First-principles data

When gaseous SeH(NHtBu) (name: (tert-butylamido)hydridoselenium) is calculated with PBE0-D3(BJ)//ωB97X-D3(BJ) (remark: not checked against measurements), the vertical ionization energy is 8.75 eV, the adiabatic electron affinity (the anion is in loosely held pieces) is 0.43 eV and the anion vertical detachment energy (the anion is in loosely held pieces) is 2.57 eV.
We ran DD-PBE0 on HSE06 geometries on a Cr_Hf center in HZO in No. 7 (polar orthorhombic phase, Hf and Zr in alternate (001) planes, charge 0, spin 1, about C1 symmetry, nucleus: O with 1 Cr at 1.79 Å, 1 Hf at 2.32 Å and 1 Zr at 2.32 Å, 1.79 Å from the atom with the most spin) and found that its isotropic ¹⁷O hyperfine coupling a is 4.44 MHz, its axial ¹⁷O hyperfine coupling b (A∥ = a + 2b) is -7.64 MHz, its quadrupole coupling eQVzz/h of ¹⁷O is 4.26 MHz and its net spin on the atom (in its Voronoi cell) is -0.050 electrons.